crystal, symmetry, system, functional, remark, result, experimental value
In3GaP4, P-43m, "-3% uniaxial strain along [110], other dimensions held", PBE, -, frequency of the lowest Γ-point optical mode (negative values denote imaginary frequencies) 62.80 cm-1, -
rock salt TiN, -, +1.5% uniaxial strain along [001], LDA, -, calculated E_g 0.0 eV, "unstrained TiN (rock-salt (B1), Fm-3m): band gap = 0 eV (a metal, no gap)"
L12 Ni3Pd, "Pm-3m, cubic", -, PBE, doubtful, density of electronic states g(E) within roughly 0.2 eV on either side of the Fermi level 1.662 states/eV per atom; average electron speed at the Fermi level 2.291 10⁵ m/s, -
Mo1 Te2, -, isolated sheet, PW91, -, calculated smallest valence-to-conduction band gap at the same k-point 1.065 eV, -
HfZrO4, P-4m2, -, r²SCAN, -, calculated smallest valence-to-conduction band gap at the same k-point 4.816 eV, -
Al1 Co1 Ir1 Ti1, "Pmmm, orthorhombic", -, revPBE, -, density of electronic states g(E) within roughly 0.2 eV on either side of the Fermi level 0.582 states/eV per atom; average electron speed at the Fermi level 3.469 10⁵ m/s, -
Al1 In1 O3, "R32, rhombohedral", +1.5% uniaxial strain along [1-100], PBEsol, -, "strain-induced change in total energy 1.752 meV per atom; σ (uniaxial, tension positive) 3.706 GPa", -
Zn6S3SeTe2, P3m1, +1.6% biaxial strain in the (0001) plane, PBEsol, -, lattice parameter a 4.050 Å; c-axis lattice parameter 19.48 Å; density 4.935 g cm⁻³; mean nearest-neighbour distance 2.400 Å; shortest Se–neighbor distance in the first coordination shell 2.433 Å; distance from selenium to the furthest atom in its first coordination sphere 2.470 Å, -
Mo1 S1 Se1, -, isolated sheet, HSE06@PBE, doubtful, ionisation energy 5.5 eV, -
Ga2 In1 P3, "P3m1, trigonal", -, PBEsol, -, formation enthalpy -0.3 eV atom⁻¹, -
Mo3 Si8 W1, "C2/m, monoclinic", -0.8% biaxial strain in the (001) plane, r²SCAN, -, lattice parameter a 8.380 Å; b-axis lattice constant 3.180 Å; c-axis lattice parameter 12.43 Å; density 7.286 g cm⁻³; mean nearest-neighbour distance 2.572 Å; shortest Si–neighbor distance in the first coordination shell 2.561 Å, -
LaYScAlO6, R3, +0.8% biaxial strain in the (10-10) plane, PBE, doubtful, electron band mass 4.29 m_0, -
Na3 S3 Sb1, "R3c, rhombohedral", at 6 GPa, HSE06@PBE, "doubtful: the step to a band edge, which was taken from another method's bands, may not hold here", calculated smallest valence-to-conduction band gap at the same k-point 3.314 eV, -
Co1 Cr6 Cu1, "P-6m2, hexagonal", -, r²SCAN, -, total magnetic moment per atom 0.2 Bohr magnetons per atom, -
TaVSe5, Pm, -, PET-OMAD-S (machine-learned potential), doubtful: it relaxed to a cell whose proportions differ from the given one's by over 8%, bulk elastic modulus 10 GPa, -
Al1 N3 Sc1 Y1, "I4mm, tetragonal", -, PET-OMAD-S (machine-learned potential), -, formation enthalpy -1.6 eV atom⁻¹, -
LiMnF3, P6322, -, PBE+U, not the ground state, total magnetic moment per atom 1.0 Bohr magnetons per atom, -
Hf1 O6 Pb2 Ti1, "I4mm, tetragonal", at 5 GPa, r²SCAN, -, ΔV/V_0 -3.499 %, -
HfZr2CN2, C2/m, +1% biaxial strain in the (001) plane, PBE, -, density of electronic states g(E) within roughly 0.4 eV on either side of the Fermi level 0.278 states/eV per atom, -
Nb2WMo, P2/m, -1.2% biaxial strain in the (100) plane, PBE, -, density of electronic states g(E) within roughly 0.2 eV on either side of the Fermi level 0.584 states/eV per atom; average electron speed at the Fermi level 6.797 10⁵ m/s, -
Ir2GeSi, Pmn21, -, PBEsol, -, density of electronic states g(E) within roughly 0.2 eV on either side of the Fermi level 0.477 states/eV per atom, -
Au1 Ni2 Pt1 Si2, "P3m1, trigonal", -1% biaxial strain in the (0001) plane, LDA, -, V/N 13 Å^3/atom, -
Sn4S5Se3, P3m1, +1% biaxial strain in the (0001) plane, PBE+D3(BJ), -, harmonic mean of the directional hole effective masses 0.620 m_0; strain-induced change in total energy 1.871 meV per atom; direction-averaged in-plane stress σ_ip (positive for tension) 1.338 GPa, -
Ba2 O6 Pb1 Ti1, "P4mm, tetragonal", -, PBE+U, -, calculated E_g 0.5 eV, -